DFT results

1. V3NiIr2 (space group Cmmm): r2SCAN meta-GGA partial DOS of V 3d states at EF per eV and V atom 1.15, partial DOS of Ni 3d states at EF per eV and Ni atom 0.41, partial DOS of Ir 5d states at EF per eV and Ir atom 0.35
2. PtCu8Au2 (space group Immm): r2SCAN meta-GGA partial DOS of Pt 5d states at EF per eV and Pt atom 0.32, partial DOS of Cu 3d states at EF per eV and Cu atom 0.11, partial DOS of Au 5d states at EF per eV and Au atom 0.072
3. Sr2MgNi4Sn3 (space group P-4m2): r2SCAN meta-GGA partial DOS of Sr 4d states at EF per eV and Sr atom 0.51, partial DOS of Ni 3d states at EF per eV and Ni atom 0.69, partial DOS of Sn 5s states at EF per eV and Sn atom 0.042, partial DOS of Sn 5p states at EF per eV and Sn atom 0.64
4. Sc3Mg2Co (space group Cmmm): r2SCAN meta-GGA partial DOS of Sc 3d states at EF per eV and Sc atom 1.30, partial DOS of Co 3d states at EF per eV and Co atom 0.35
5. V4Mn3Ga (space group Pmmm): r2SCAN meta-GGA partial DOS of V 3d states at EF per eV and V atom 0.83, partial DOS of Mn 3d states at EF per eV and Mn atom 0.30, partial DOS of Ga 4s states at EF per eV and Ga atom 0.023, partial DOS of Ga 4p states at EF per eV and Ga atom 0.19
6. hexagonal Laves phase TiFe2: r2SCAN meta-GGA partial DOS of Ti 3d states at EF per eV and Ti atom 0.49, partial DOS of Fe 3d states at EF per eV and Fe atom 0.38
7. Sc5MgP6 (space group C2/m): r2SCAN meta-GGA partial DOS of Sc 3d states at EF per eV and Sc atom 0.12, partial DOS of P 3p states at EF per eV and P atom 0.30
8. TiPt5 (space group Cmmm): r2SCAN meta-GGA partial DOS of Ti 3d states at EF per eV and Ti atom 0.48, partial DOS of Pt 5d states at EF per eV and Pt atom 0.75
9. La3Ni3Ge (space group C2/m): r2SCAN meta-GGA partial DOS of La 5d states at EF per eV and La atom 0.98, partial DOS of La 4f states at EF per eV and La atom 0.10, partial DOS of Ni 3d states at EF per eV and Ni atom 0.50, partial DOS of Ge 4s states at EF per eV and Ge atom 0.041, partial DOS of Ge 4p states at EF per eV and Ge atom 0.66
10. V5MoSb2 (space group P-4m2): r2SCAN meta-GGA partial DOS of V 3d states at EF per eV and V atom 0.66, partial DOS of Mo 4d states at EF per eV and Mo atom 0.34, partial DOS of Sb 5s states at EF per eV and Sb atom 0.005, partial DOS of Sb 5p states at EF per eV and Sb atom 0.038
11. LaCu2InGe (space group P4/nmm): r2SCAN meta-GGA partial DOS of La 5d states at EF per eV and La atom 0.64, partial DOS of La 4f states at EF per eV and La atom 0.079, partial DOS of Cu 3d states at EF per eV and Cu atom 0.12, partial DOS of In 5s states at EF per eV and In atom 0.036, partial DOS of In 5p states at EF per eV and In atom 0.36, partial DOS of Ge 4s states at EF per eV and Ge atom 0.021
12. LaYPtGa (space group Amm2): r2SCAN meta-GGA partial DOS of La 5d states at EF per eV and La atom 0.80, partial DOS of La 4f states at EF per eV and La atom 0.083, partial DOS of Y 4d states at EF per eV and Y atom 0.64, partial DOS of Pt 5d states at EF per eV and Pt atom 0.18, partial DOS of Ga 4s states at EF per eV and Ga atom 0.012, partial DOS of Ga 4p states at EF per eV and Ga atom 0.55
13. Sr3Al2ZrO9 (space group P-3m1): r2SCAN meta-GGA partial DOS of Sr 4d states at EF per eV and Sr atom 0.035, partial DOS of Al 3p states at EF per eV and Al atom 0.006, partial DOS of Zr 4d states at EF per eV and Zr atom 0.017, partial DOS of O 2p states at EF per eV and O atom 0.48
14. RhCuGa2 (space group Cmme): r2SCAN meta-GGA partial DOS of Rh 4d states at EF per eV and Rh atom 0.20, partial DOS of Cu 3d states at EF per eV and Cu atom 0.019, partial DOS of Ga 4s states at EF per eV and Ga atom 0.022, partial DOS of Ga 4p states at EF per eV and Ga atom 0.071
15. Zr2Zn (space group I4/mmm): r2SCAN meta-GGA partial DOS of Zr 4d states at EF per eV and Zr atom 1.02, partial DOS of Zn 3d states at EF per eV and Zn atom 0.019
16. RhPtCu6 (space group P4/mmm): r2SCAN meta-GGA partial DOS of Rh 4d states at EF per eV and Rh atom 1.52, partial DOS of Pt 5d states at EF per eV and Pt atom 0.49, partial DOS of Cu 3d states at EF per eV and Cu atom 0.31